First-principles data

At the transition-state theory on optB88-vdW//r2SCAN+rVV10 level, the reaction C4H9* + H2 → C4H10 + H* at a full inhibitor layer of butanethiol (bound by BuSH → C4H9* + S* + ½ H2; 2.7 per nm²) on bare tungsten(110) (1.48 nm² cell, gas at 10 Pa) (remark: r2SCAN+rVV10 missed its lab check on layers' densities and losses; a higher saddle may lie on the way) shows an Arrhenius activation energy Ea with the adsorbed state as initial state, T = 250 °C of 0.17 eV, a lg(k/s⁻¹) for the reaction starting from the adsorbed state, 250 °C of 8.5, a common logarithm of the rate coefficient for the reverse process (per second) at 250 °C of 2.6 and a log10 of the reactive uptake coefficient at 250 °C of -3.5. According to transition-state theory on ωB97M-V//r2SCAN+rVV10, the reaction O-H* + HfCp2Cl2 → O-Hf(C5H5)2Cl* + HCl (HfCp2Cl2 = dichlorobis(cyclopentadienyl)hafnium) on β-Si3N4(0001) with 6.0 OH and 6.0 NH per nm² (1.50 nm² cell, gas at 10 Pa) (remark: r2SCAN+rVV10 missed its lab check on sticking probabilities; the saddle may be that of another motion; the slab has a lower form) has an Arrhenius activation energy Ea with the adsorbed state as initial state, T = 250 °C of 0.71 eV, a lg(k/s⁻¹) for the reaction starting from the adsorbed state, 250 °C of 6.1, a common logarithm of the rate coefficient for the reverse process (per second) at 250 °C of 10.4 and a log10 of the reactive uptake coefficient at 250 °C of -4.1. At the transition-state theory on optB88-vdW//r2SCAN+rVV10 level, the reaction [C5H5N]* + Ru(dmbd)(CO)3 → [C5H5N]Ru(dmbd)(CO)2* + CO (Ru(dmbd)(CO)3 = tricarbonyl(2,3-dimethylbutadiene)ruthenium) at a full inhibitor layer of pyridine (bound by pyridine → pyridine*; 2.5 per nm²) on bare Ru(0001) (1.57 nm² cell, gas at 10 Pa) (remark: not checked against measurements; from a constrained structure, not a true saddle; with estimated vibrations) shows an Arrhenius activation energy Ea with the adsorbed state as initial state, T = 250 °C of 1.62 eV, a lg(k/s⁻¹) for the reaction starting from the adsorbed state, 250 °C of -3.9, a common logarithm of the rate coefficient for the reverse process (per second) at 250 °C of 9.7 and a log10 of the reactive uptake coefficient at 250 °C of -15.4. According to transition-state theory on rev-vdW-DF2//r2SCAN+rVV10, the reaction [C4H9S]* + HfCp2Cl2 → Cl* + [C4H9S]Hf(C5H5)2Cl (HfCp2Cl2 = dichlorobis(cyclopentadienyl)hafnium) at a full inhibitor layer of butanethiol (bound by BuSH + OH* → C4H9S* + H2O; 3.3 per nm²) on a-HfO2 slab with 6.7 surface OH per nm² (1.19 nm² cell, gas at 10 Pa) (remark: not checked against measurements; an unconfirmed saddle; one patch of a glass that a learned potential made; with estimated vibrations) has an Arrhenius activation energy Ea with the adsorbed state as initial state, T = 250 °C of 1.04 eV, a lg(k/s⁻¹) for the reaction starting from the adsorbed state, 250 °C of 1.4, a common logarithm of the rate coefficient for the reverse process (per second) at 250 °C of 9.2 and a log10 of the reactive uptake coefficient at 250 °C of -10.3. According to transition-state theory on r2SCAN+rVV10, the reaction O-H* + Ru(EtCp)2 → O-Ru(EtCp)* + EtCpH (Ru(EtCp)2 = bis(ethylcyclopentadienyl)ruthenium) on a-Al2O3 slab with 7.2 surface OH per nm² (1.11 nm² cell, gas at 10 Pa) (remark: this method missed its lab check on sticking probabilities; includes a surface proton's move; one patch of a glass that a learned potential made; the slab has a lower form) has an Arrhenius activation energy Ea with the adsorbed state as initial state, T = 250 °C of 1.97 eV, a log10 of the pre-exponential factor for the reaction from the adsorbed state in s⁻¹ at 250 °C of 11.4 and a lg(k/s⁻¹) for the reaction starting from the adsorbed state, 250 °C of -7.5. At the transition-state theory on ωB97M-V//r2SCAN+rVV10 level, the reaction O-H* + AlMe3 → O-AlMe2* + CH4 (AlMe3 = trimethylaluminium) on methylated a-SiO2 slab modeling SiOCH, bearing 2.8 Si-CH3 groups and 1.4 OH groups per nm² (1.45 nm² cell, gas at 10 Pa) (remark: r2SCAN+rVV10 missed its lab check on sticking probabilities; one patch of a glass that a learned potential made; the slab may have a lower form) shows an Arrhenius activation energy Ea with the adsorbed state as initial state, T = 250 °C of 0.44 eV, a lg(k/s⁻¹) for the reaction starting from the adsorbed state, 250 °C of 8.5, a common logarithm of the rate coefficient for the reverse process (per second) at 250 °C of -5.5 and a log10 of the reactive uptake coefficient at 250 °C of -0.8. At the transition-state theory on optB88-vdW//r2SCAN+rVV10 level, the reaction HfCl4 → HfCl3* + Cl* at a full inhibitor layer of butylamine (bound by BuNH2 → C4H10N* + ½ H2; 6.1 per nm²) on bare Cu(111) (1.48 nm² cell, gas at 10 Pa) (remark: not checked against measurements; an inhibitor lifts off the surface, over an unknown barrier; from a constrained structure, not a true saddle; includes a rearrangement of the surface; the inhibitors move aside, over an unknown barrier; with estimated vibrations) shows an Arrhenius activation energy Ea with the adsorbed state as initial state, T = 250 °C of 0.62 eV, a lg(k/s⁻¹) for the reaction starting from the adsorbed state, 250 °C of 6.8 and a lg(rf / s⁻¹) per site, reverse reaction excluded, T = 250 °C of -2.8. At the transition-state theory on r2SCAN+rVV10 level, the reaction Si-H* + HfCp(OMe)3 → Si-OMe* + HfH(C5H5)(OMe)2 (HfCp(OMe)3 = (cyclopentadienyl)trimethoxohafnium) on silicon (100) surface, 2×1 dimer reconstruction, with one hydrogen atom on each dimer atom (1.18 nm² cell, gas at 10 Pa) (remark: this method missed its lab check on sticking probabilities; the saddle covers only part of the step) shows an Arrhenius activation energy Ea with the adsorbed state as initial state, T = 250 °C of 0.68 eV, a log10 of the pre-exponential factor for the reaction from the adsorbed state in s⁻¹ at 250 °C of 11.4, a lg(k/s⁻¹) for the reaction starting from the adsorbed state, 250 °C of 4.8, a common logarithm of the rate coefficient for the reverse process (per second) at 250 °C of 9.9 and a log10 of the reactive uptake coefficient at 250 °C of -10.2. According to transition-state theory on ωB97M-V//r2SCAN+rVV10, the reaction O-H* + MoO2Cl2 → O-MoO2Cl* + HCl at a full inhibitor layer of butylphosphonic acid (bound by BuPO3H2 + OH* → PC4H10O3* + H2O; 4.7 per nm²), less one molecule per cell, on a-Ta2O5 slab with 4.7 surface OH per nm² (1.27 nm² cell, gas at 10 Pa) (remark: not checked against measurements; one patch of a glass that a learned potential made; the reference layer relaxed to a lower form; the slab has a lower form; with estimated vibrations) has an Arrhenius activation energy Ea with the adsorbed state as initial state, T = 400 °C of 2.06 eV, a lg(k/s⁻¹) for the reaction starting from the adsorbed state, 400 °C of -2.2, a common logarithm of the rate coefficient for the reverse process (per second) at 400 °C of 6.5 and a log10 of the reactive uptake coefficient at 400 °C of -10.5. According to transition-state theory on rev-vdW-DF2//r2SCAN+rVV10, the reaction [CH3O]* + Hf(NMe2)4 → NMe2* + [CH3O]Hf(NMe2)3 (Hf(NMe2)4 = tetrakis(dimethylamido)hafnium) at a full inhibitor layer of trimethoxy(propyl)silane (bound by Si(nPr)(OMe)3 → SiC5H13O2* + CH3O*; 1.7 per nm²), less one molecule per cell, on clean TiN(100) surface (1.78 nm² cell, gas at 10 Pa) (remark: not checked against measurements; from a constrained structure, not a true saddle; its electronic state is in doubt; the constraint may raise the top; the products lie above the transition state; with estimated vibrations) has an Arrhenius activation energy Ea with the adsorbed state as initial state, T = 250 °C of 0.44 eV, a lg(k/s⁻¹) for the reaction starting from the adsorbed state, 250 °C of 3.6 and a log10 of the reactive uptake coefficient at 250 °C of -8.0. At the transition-state theory on r2SCAN+rVV10 level, the reaction butanal → C4H7O* + H* (by C-H scission) on bare molybdenum(110) (1.12 nm² cell, gas at 10 Pa) (remark: this method missed its lab check on sticking probabilities) shows an Arrhenius activation energy Ea with the adsorbed state as initial state, T = 250 °C of 0.19 eV, a log10 of the pre-exponential factor for the reaction from the adsorbed state in s⁻¹ at 250 °C of 13.1, a lg(k/s⁻¹) for the reaction starting from the adsorbed state, 250 °C of 11.3, a common logarithm of the rate coefficient for the reverse process (per second) at 250 °C of 7.8 and a log10 of the reactive uptake coefficient at 250 °C of 0.0.